First-principles data

BaZnO2(010) slab (No. 33), 3.7 Å film by DFT-PBEsol → E_surf 0.46 J/m2
Sc5Ir4In(110) slab (No. 123), 8.8 Å film by PET-OMAD-S (machine-learned potential) → E_surf 1.69 J/m2
Au3Sb2(11-20) slab (No. 166), 7.9 Å film by DFT-PBEsol → E_surf 0.80 J/m2
BaMg2Ag2Ga2 (R-3m), (10-11) surface, 11.6 Å film by BLYP (remark: doubtful: it includes the strain energy of another functional's geometry) → E_surf 0.68 J/m2
Cs2In2As2O(010) slab (No. 12), 10.8 Å film by r2SCAN+rVV10+SOC (remark: doubtful: it includes the strain energy of another functional's geometry) → E_surf 0.59 J/m2
MgTe2(010) slab (No. 58), 7.0 Å film by PET-OMAD-S (machine-learned potential) → E_surf 0.27 J/m2
TiNb2Ru3(110) slab (No. 123), 4.3 Å film by r2SCAN+SOC (remark: doubtful: it includes the strain energy of another functional's geometry) → E_surf 2.28 J/m2
Fr2AgAuCl6 (I4/mmm), (100) surface, 3.6 Å film by DFT-HSE06 → E_surf 0.10 J/m2
Ba2PtSi(010) slab (No. 38), 7.5 Å film by DFT-r2SCAN → E_surf 0.76 J/m2
Y3PSb2(100) slab (No. 139), 8.4 Å film by PET-OMAD-S (machine-learned potential) → E_surf 1.13 J/m2
Hf2V3Fe(10-10) slab (No. 194), 13.3 Å film by DFT-PBEsol → E_surf 2.61 J/m2
GeSc2Te4(100) slab (No. 119), 5.8 Å film by PET-OMAD-S (machine-learned potential) → E_surf 0.24 J/m2
ScZrS(100) slab (No. 129), 9.0 Å film by DFT-r2SCAN → E_surf 1.45 J/m2
TiNb2Mo(110) slab (No. 216), 6.8 Å film by DFT-PBEsol → E_surf 2.36 J/m2
Ca2CrSbO6 (P21/c), (010) surface, 8.3 Å film by DFT-PBEsol → E_surf 1.04 J/m2
Y2Rh2Zn(100) slab (No. 15), 4.8 Å film by HSE12s (remark: doubtful: it includes the strain energy of another functional's geometry) → E_surf 1.23 J/m2
InP(100) slab (No. 136), 7.2 Å film by Vashishta (force field) → E_surf 0.32 J/m2 [lab value: InP (F-43m): surface energy = 0.86 J/m² (single crystal, (110) face, indentation bend fracture)]
Sc2PdAg(110) slab (No. 123), 9.4 Å film by DFT-HSE06 (remark: doubtful: it includes the strain energy of another functional's geometry) → E_surf 1.24 J/m2
Ag4Cu(100) slab (No. 63), 5.9 Å film by DFT (LDA) (remark: doubtful: it includes the strain energy of another functional's geometry) → E_surf 1.51 J/m2
TiTa2NbC4(100) slab (No. 119), 4.4 Å film by DFT-HSE06 (remark: doubtful: it includes the strain energy of another functional's geometry) → E_surf 1.92 J/m2
CuSnSb(110) slab (No. 216), 11.4 Å film by DFT-r2SCAN → E_surf 0.43 J/m2
RuFeAl2(110) slab (No. 225), 8.3 Å film by DFT-PBEsol → E_surf 2.34 J/m2
PtHg(110) slab (No. 123), 8.4 Å film by r2SCAN+rVV10 → E_surf 1.30 J/m2
BaZnInGa2(100) slab (No. 44), 11.3 Å film by DFT-PBEsol → E_surf 0.79 J/m2